Computed values

LDA gives wurtzite ZnS with Ca on 25% of the cation sites (stress-free, one quasi-random Zn36Ca12S48 cell) (remark: not checked against measurements) a low-frequency dielectric constant for E ⊥ c, clamped cell of 9.47, a static relative permittivity εr along c at constant strain of 11.01, an ε∞,⊥ of 5.76 and an ε∞ parallel to c of 5.89.
r2SCAN + a Boltzmann size-effect model gives MoPt2-type Pt2W (single-crystalline, specularity parameter p = 0, average over crystal orientations) (remark: not checked against measurements; its bulk resistivity comes from a calculation that missed its lab check) a thin-film resistivity at 295 K and 5 nm thickness of 35.9 μΩ·cm, a thin-film resistivity at 295 K and 10 nm thickness of 29.1 μΩ·cm, a thin-film resistivity at 295 K and 20 nm thickness of 25.7 μΩ·cm and a thin-film resistivity at 295 K and 50 nm thickness of 23.6 μΩ·cm.
HSE06 + one-dimensional multiphonon theory predicts that Se incorporated on the O sublattice in monoclinic ZrO2 (O site, CN = 3 (Zr), d_avg = 2.09 Å, M = 0 μB (q = +4), 1 μB (q = +3), metastable at q = +4) (remark: it has rearranged away from the named sites; one charge is never the lowest (negative U); the host also self-traps holes; the repulsion is overstated; such values missed their lab check badly, and real capture can be far faster) has a direct nonradiative multiphonon hole capture cross section at T = 300 K, initial charge state +3 of 1.3e-21 cm², a direct nonradiative multiphonon hole capture cross section at T = 150 K, initial charge state +3 of 1.8e-23 cm², a direct nonradiative multiphonon hole capture cross section at T = 450 K, initial charge state +3 of 9.6e-21 cm², a hole capture coefficient Cp at 300 K by direct multiphonon capture, initial charge state +3 of 8.6e-15 cm³/s and an Ea of the hole-capture cross-section σp(T) around 300 K (initial charge state q = +3) of 0.14 eV.
HSE06 predicts that Sn incorporated on the Hf sublattice complexed with N incorporated on the O sublattice in monoclinic HfO2 (P21/c, no. 14) (most stable geometry for each charge state) (remark: not checked against measurements) has a formation energy relative to the unstrained crystal at -1.5% hydrostatic volume strain, charge -1, Fermi energy at the valence band edge of 80 meV, a formation energy relative to the unstrained crystal at +1.5% hydrostatic volume strain, charge -1, Fermi energy at the valence band edge of -59 meV, a change in defect formation energy at -2% biaxial strain in the (001) plane for charge state -1, with the Fermi level at the VBM of 80 meV, a change in defect formation energy at +2% biaxial strain in the (001) plane for charge state -1, with the Fermi level at the VBM of -56 meV, a ΔEf (q = -1, EF = E_VBM) at -1% strain under uniaxial stress along [100] of 62 meV and a ΔEf (q = -1, EF = E_VBM) at +1% strain under uniaxial stress along [100] of -58 meV.